First-principles data

crystal	space group	system	functional	remark	result
4H-SiC	P6₃mc, #186	Ba_C defect, 4H polytype, hexagonal (h) C site, charge +2, 2 unpaired electrons, no free-carrier scattering, 1e20 defects/cm³	PBEsol (partly with r2SCAN force constants) + T-matrix and Boltzmann transport	the same calculation in r2SCAN missed its lab check on dopants that give free carriers; the defect's scattering is probably a little low; leaves out scattering by the defect's spin or reorientation; from a small supercell, whose images affect the defect strongly; sensitive to a small gap between the defect's levels	lattice thermal conductivity perpendicular to the c axis at 300 K 114 W/(m·K); c-axis lattice thermal conductivity κL at 300 K 107 W/(m·K)
zincblende GeSi	-	S_Ge defect, ordered model, neutral	PBEsol (partly with r2SCAN force constants) + T-matrix and Boltzmann transport	the same calculation in r2SCAN missed its lab check; rough, as it's largely extrapolated to long waves; rough, as its electronic state depends on the k-points; the real, disordered material conducts heat much less well; the force constants are rough	lattice thermal conductivity at 300 K for a defect concentration of 1 × 10²¹ cm⁻³ 7.99 W/(m·K)
AlN	-	Mo_Al defect, charge -1, 4 unpaired electrons, no free-carrier scattering, 1e20 defects/cm³	r2SCAN + T-matrix and Boltzmann transport	this method missed its lab check on dopants that give free carriers; the defect's scattering is probably a little low; leaves out scattering by the defect's spin or reorientation; rough, as an atom is too loosely held to be harmonic	lattice thermal conductivity perpendicular to the c axis at 300 K 100 W/(m·K); c-axis lattice thermal conductivity κL at 300 K 110 W/(m·K)
β-Si₃N₄	-	K_Si defect, charge -3, K relaxed off the site, like an interstitial beside a vacancy, no free-carrier scattering, 1e20 defects/cm³, averaged over directions	r2SCAN + T-matrix and Boltzmann transport	this method missed its lab check on dopants that give free carriers; the defect's scattering is probably a little low; this method makes the pure crystal's conductivity far too high; rough, as a distortion around the defect is nearly unstable	κ_lat at 300 K with the defect modeled as a pure force-constant perturbation 79.7 W/(m·K)
ZnO	-	Feᵢ defect, charge +2, 4 unpaired electrons, no free-carrier scattering, 1e20 defects/cm³	PBEsol (partly with r2SCAN force constants) + T-matrix and Boltzmann transport	the same calculation in r2SCAN missed its lab check on dopants that give free carriers; the defect's scattering is probably a little low; leaves out scattering by the defect's spin or reorientation; sensitive to a small gap between the defect's levels	lattice thermal conductivity perpendicular to the c axis at 300 K 26.9 W/(m·K); c-axis lattice thermal conductivity κL at 300 K 26.8 W/(m·K)
c-In₂O₃	-	Au_In defect, S6-symmetric In site, neutral	r2SCAN + T-matrix and Boltzmann transport	this method missed its lab check	κph (T = 300 K, n_def = 1 × 10¹⁷ cm⁻³) 13.4 W/(m·K); phonon thermal conductivity at 300 K and a defect density of 1 × 10¹⁸ cm⁻³ 13.4 W/(m·K); κL at 300 K with 1 × 10¹⁹ defects/cm³ 13.2 W/(m·K); lattice contribution to the thermal conductivity at 300 K with 1 × 10²⁰ defects per cm³ 11.8 W/(m·K); lattice thermal conductivity at 300 K for a defect concentration of 1 × 10²¹ cm⁻³ 7.46 W/(m·K)
MgO	-	Feᵢ defect, charge +3, 5 unpaired electrons, no free-carrier scattering, 1e20 defects/cm³	r2SCAN + T-matrix and Boltzmann transport	this method missed its lab check on dopants that give free carriers; the defect's scattering is probably a little low; leaves out scattering by the defect's spin or reorientation	lattice thermal conductivity at 300 K with a boundary scattering length of 20 nm 13.3 W/(m·K); lattice thermal conductivity at 300 K with a boundary scattering length of 100 nm 18.6 W/(m·K); lattice thermal conductivity at 300 K with a boundary scattering length of 1000 nm 23.2 W/(m·K)
GaN	-	La_Ga defect, charge +1, 1 unpaired electron, no free-carrier scattering, 1e20 defects/cm³, averaged over directions	PBEsol (partly with r2SCAN force constants) + T-matrix and Boltzmann transport	the same calculation in r2SCAN missed its lab check on dopants that give free carriers; the defect's scattering is probably a little low; leaves out scattering by the defect's spin or reorientation; rough, as its electronic state depends on the k-points; sensitive to a small gap between the defect's levels	lattice thermal conductivity at 300 K with a boundary scattering length of 20 nm 15.2 W/(m·K); lattice thermal conductivity at 300 K with a boundary scattering length of 100 nm 30.8 W/(m·K); lattice thermal conductivity at 300 K with a boundary scattering length of 1000 nm 47.8 W/(m·K)
ZnSe	-	C_Zn defect, neutral	PBEsol (partly with r2SCAN force constants) + T-matrix and Boltzmann transport	the same calculation in r2SCAN missed its lab check; from a small supercell, whose images affect the defect strongly	κph (T = 300 K, n_def = 1 × 10¹⁷ cm⁻³) 18.1 W/(m·K); phonon thermal conductivity at 300 K and a defect density of 1 × 10¹⁸ cm⁻³ 17.9 W/(m·K); κL at 300 K with 1 × 10¹⁹ defects/cm³ 16.3 W/(m·K); lattice contribution to the thermal conductivity at 300 K with 1 × 10²⁰ defects per cm³ 10.5 W/(m·K); lattice thermal conductivity at 300 K for a defect concentration of 1 × 10²¹ cm⁻³ 4.23 W/(m·K)
monoclinic Ga₂O₃	-	Si_O defect, threefold (two tetrahedral Ga neighbors) O site, neutral, Si relaxed off the site, averaged over directions	r2SCAN + T-matrix and Boltzmann transport	this method missed its lab check	κph (T = 300 K, n_def = 1 × 10¹⁷ cm⁻³) 18.7 W/(m·K); phonon thermal conductivity at 300 K and a defect density of 1 × 10¹⁸ cm⁻³ 18.7 W/(m·K); κL at 300 K with 1 × 10¹⁹ defects/cm³ 18.1 W/(m·K); lattice contribution to the thermal conductivity at 300 K with 1 × 10²⁰ defects per cm³ 14.6 W/(m·K); lattice thermal conductivity at 300 K for a defect concentration of 1 × 10²¹ cm⁻³ 8.14 W/(m·K)
cubic BAs	F-43m	Na on B's site, charge -2, Na relaxed off the site, like an interstitial beside a vacancy, no free-carrier scattering, 1e20 defects/cm³	PBEsol (partly with r2SCAN force constants) + T-matrix and Boltzmann transport	the same calculation in r2SCAN missed its lab check on dopants that give free carriers; from a small supercell, whose images affect the defect strongly; rough, as a distortion around the defect is nearly unstable	lattice thermal conductivity at 300 K with a boundary scattering length of 20 nm 14.7 W/(m·K); lattice thermal conductivity at 300 K with a boundary scattering length of 100 nm 29.8 W/(m·K); lattice thermal conductivity at 300 K with a boundary scattering length of 1000 nm 45.2 W/(m·K)
monoclinic ZrO2	P21/c	interstitial Ni, charge +2, no free-carrier scattering, 1e20 defects/cm³, averaged over directions	HSE06 (partly with r2SCAN force constants) + T-matrix and Boltzmann transport	the same calculation in r2SCAN missed its lab check on dopants that give free carriers; the defect's scattering is probably a little low; the host's anharmonic force constants fit less well than usual	phonon thermal conductivity at 300 K including only the defect's force-constant perturbation and not its mass 9.53 W/(m·K)
diamond cubic Si	Fd-3m	interstitial Al, charge +2, 1 unpaired electron, no free-carrier scattering, 1e20 defects/cm³	PBEsol (partly with r2SCAN force constants) + T-matrix and Boltzmann transport	the same calculation in r2SCAN missed its lab check on dopants that give free carriers; leaves out scattering by the defect's spin or reorientation	lattice thermal conductivity at 300 K with a boundary scattering length of 20 nm 12.2 W/(m·K); lattice thermal conductivity at 300 K with a boundary scattering length of 100 nm 24.5 W/(m·K); lattice thermal conductivity at 300 K with a boundary scattering length of 1000 nm 45.1 W/(m·K)
monoclinic HfO₂	-	Co_Hf defect, charge -2, 3 unpaired electrons, no free-carrier scattering, 1e20 defects/cm³, averaged over directions	PBEsol (partly with r2SCAN force constants) + T-matrix and Boltzmann transport	the same calculation in r2SCAN missed its lab check on dopants that give free carriers; leaves out scattering by the defect's spin or reorientation; the host's anharmonic force constants fit less well than usual	phonon thermal conductivity at 300 K with the defect's mass mismatch but unchanged force constants 12.5 W/(m·K)